First-principles data

crystal; symmetry; system; method; remark; result
Al₂AsSb; P3m1; -; PET-OMat-S+D3(BJ) (machine-learned potential); without LO-TO splitting; highest zone-center phonon frequency 368 cm-1
Co₅Ag₃; P3m1; Zn_Co (site 5 of 5), 20% Zn; PBEsol; -; "density of states within about 0.4 eV of the Fermi level 0.757 states/eV per atom; spin polarisation near the Fermi level -56.85 %; net spin moment of the cell 6.808 μB; largest spin moment on one atom 1.790 μB"
Sc₄Co₂Cu(0001) surface; R-3m; 7.0 Å film; r2SCAN; -; "mean distance to the nearest neighbour 2.678 Å; distance between the film's outermost nuclei 5.470 Å; shortest distance between two atoms 2.636 Å"
NbMo₄; I4/m; -; PET-OMat-S (machine-learned potential); -; bulk modulus 234 GPa